{"compound": "B4 Ni1 Zr1", "space_group": "#65", "method": "AM05", "density of states within about 0.4 eV of the Fermi level [states/eV per atom]": 0.308}
{"compound": "Mo2 Te8 V1 W1", "space_group": "#187", "system": "neutral H interstitial defect (H_i), 36-atom cell, from the pure elements", "method": "r²SCAN+rVV10", "formation energy [eV]": -0.1}
{"compound": "C1 Si4", "space_group": "#166", "system": "(11-20) slab, 7.0 Å film", "method": "AM05", "remark": "doubtful: it includes the strain energy of another functional's geometry", "surface energy [J/m²]": 1.0}
{"compound": "cubic quadruple perovskite CaMn7O12", "system": "F dopant on an O site (FO), 8.33% F", "method": "r²SCAN", "remark": "not the ground state", "density of states within about 0.4 eV of the Fermi level [states/eV per atom]": 0.159, "spin polarisation near the Fermi level [%]": 99.86, "net spin moment of the cell [μB]": 28, "largest spin moment on one atom [μB]": 3.594}
{"compound": "Al1 Ir4", "system": "film with its surfaces parallel to the (100) planes, about 9 Å thick ({310} on the underlying cubic axes), with Cu for the outermost Ir", "method": "BEEF-vdW", "density of states within about 0.2 eV of the Fermi level [states/eV per atom]": 0.897}
{"compound": "S1 Se1 Zr1", "space_group": "#10", "system": "2D sheet, 3 layers", "method": "r²SCAN+rVV10", "theoretical smallest direct gap [eV]": 0.923}
{"compound": "CrFe5Ni6", "space_group": "C2/m", "system": "neutral Ni-on-Fe antisite (next to 4 Fe and 8 Ni), 24-atom cell", "method": "HSE06", "remark": "doubtful: the cells may be in different spin or electronic states, so their differences needn't come from the stated change", "density of states within about 0.4 eV of the Fermi level [states/eV per atom]": 0.316, "spin polarisation near the Fermi level [%]": -22.53, "net spin moment of the cell [μB]": 44.58, "largest spin moment on one atom [μB]": 3.426}
{"compound": "WCr3", "space_group": "Fm-3m", "system": "(110) surface, 4.1 Å film", "method": "HSE06", "work function [eV]": 4.8}
{"compound": "Au1 La2 Rh2", "space_group": "#65", "method": "HISS", "theoretical band gap [eV]": 0.0}
{"compound": "Cu1 Y3 Zn2", "space_group": "#123", "method": "WC", "density of states within about 0.2 eV of the Fermi level [states/eV per atom]": 0.968}
{"compound": "InGaAl3P5", "space_group": "Imm2", "system": "(100) surface, 5.9 Å film", "method": "r²SCAN", "electron affinity [eV]": 5.0}
{"compound": "Br1 Sb1 Sr2", "space_group": "#141", "system": "(101) slab, 11.6 Å film", "method": "HSE06", "electron affinity [eV]": 1.6}
{"compound": "Ba3GeO", "space_group": "Pnma", "system": "(001) surface, 7.4 Å film", "method": "GGA-PBEsol", "surface energy [J/m²]": 0.4}
{"compound": "Cd4 Hg1 S6 Zn1", "space_group": "#8", "method": "HSE12", "remark": "doubtful: it includes the strain energy of another functional's geometry", "energy of mixing from Cd2HgS3 and Cd2ZnS3 in the Imm2 structure [meV/atom]": 2.192}
{"compound": "Al6 N5 P1", "space_group": "#146", "method": "B1WC", "onset of strong absorption (10 per μm) [eV]": 5.006, "reflectance at 589 nm [%]": 15.13, "refractive index at 589 nm": 2.273, "extinction coefficient at 589 nm": 0.000, "refractive index at 193 nm": 2.825, "extinction coefficient at 193 nm": 0.855}
{"compound": "Cd1 Mg3 Te4", "space_group": "#221", "method": "PET-OMat-S (machine-learned potential)", "volume [Å³ per atom]": 27}
{"compound": "HfV2O6", "space_group": "C2/m", "system": "(110) surface, 12.9 Å film", "method": "GGA-PBEsol", "electron affinity [eV]": 4.6}
{"compound": "Au8 Sb1", "space_group": "#139", "system": "(100) slab, 8.9 Å film", "method": "HSE06", "theoretical band gap [eV]": 0.0}
{"compound": "ZrTa5Nb4", "space_group": "P4/mmm", "system": "(110) surface, 9.3 Å film", "method": "r²SCAN", "density of states within about 0.2 eV of the Fermi level [states/eV per atom]": 1.292}
{"compound": "lacunar spinel V4GeSe8", "system": "(001) slab, 15.1 Å film", "method": "HISS", "magnetic moment [μB per atom]": 0.6}
{"compound": "N8 Nb7 Ta1", "space_group": "#187", "method": "PET-OMat-S (machine-learned potential)", "volume [Å³ per atom]": 11}
{"compound": "Al4 Cu1 Ni2 Pt1", "space_group": "#99", "system": "Zn dopant on an Al site (ZnAl) (next to 6 Al and 8 Ni), 1 in 16", "method": "PET-MAD-S 1.6 (machine-learned potential)", "substitution energy [eV]": 0.7}
{"compound": "Hf4 N4 Nb1", "space_group": "#87", "system": "(001) slab, 4.5 Å film", "method": "r²SCAN+rVV10", "remark": "doubtful: it includes the strain energy of another functional's geometry", "surface energy [J/m²]": 2.1}
{"compound": "C2 Hf3 N2 Ta1", "space_group": "#65", "method": "r²SCAN", "density of states within about 0.4 eV of the Fermi level [states/eV per atom]": 0.268}
{"compound": "ScNi2Zn", "space_group": "P4/mmm", "system": "neutral Ni vacancy, 32-atom cell", "method": "GGA-PBEsol", "density of states within about 0.4 eV of the Fermi level [states/eV per atom]": 0.452}
{"compound": "Cu1 Hf5 Sb3", "space_group": "#193", "system": "neutral missing Hf atom (VHf) (7-fold site), 36-atom cell", "method": "r²SCAN+D3(BJ)-ATM", "density of states within about 0.4 eV of the Fermi level [states/eV per atom]": 0.537}
{"compound": "sillimanite (Al2SiO5)", "method": "optB86b-vdW", "remark": "doubtful: it includes the strain energy of another functional's geometry", "formation energy [eV per atom]": -3.2, "experiment": "formation enthalpy -2587.8 kJ/mol, or -3.3525 eV/atom (sillimanite, 298 K)"}
{"compound": "rock-salt PbSe", "space_group": "Fm-3m", "system": "Hf substituting for Pb, 12.5% Hf", "method": "r²SCAN-L", "theoretical widest gap near the Fermi level [eV]": 0.811, "theoretical gap between filled and empty levels [eV]": 0.000, "experiment": "undoped PbSe (halite, Fm-3m): band gap 0.27 eV"}
{"compound": "Sr4ZnIn", "space_group": "P4/mmm", "system": "neutral B interstitial, 24-atom cell", "method": "HSEsol", "density of states within about 0.4 eV of the Fermi level [states/eV per atom]": 0.650}
{"compound": "Al2 Mo1 N2 Zr3", "space_group": "#156", "system": "Hf dopant on a Zr site (HfZr) (site 1 of 3), 1 in 12", "method": "r²SCAN+SOC", "density of states within about 0.4 eV of the Fermi level [states/eV per atom]": 0.414}
{"compound": "Ca1 In6 Sn1", "space_group": "#123", "system": "neutral missing Ca atom (VCa), 32-atom cell, from the pure elements", "method": "LDA", "remark": "doubtful: it includes the strain energy of another functional's geometry", "formation energy [eV]": 2.2}
{"compound": "SrPdF6", "space_group": "R-3m", "system": "(11-20) surface, 14.5 Å film", "method": "WC", "electron affinity [eV]": 6.5}